First-principles data

r2SCAN+rVV10 gives EtOH adsorbed on fluorinated wurtzite ZnO(0001), with 5.6 bridging F per nm² (non-dissociative adsorption, θ = 0.92 nm⁻²) (remark: the slab has an unscreened polarization field; a bond of the surface opens) a shortest bond length between an O atom of the adsorbate and an Zn atom of the surface of 2.00 angstrom, a shortest H···F hydrogen-bond distance (adsorbate O-H donor) of 1.44 angstrom, a largest Δd(O-H) on adsorption of 0.066 angstrom and a largest Δd(C-O) on adsorption of 0.013 angstrom.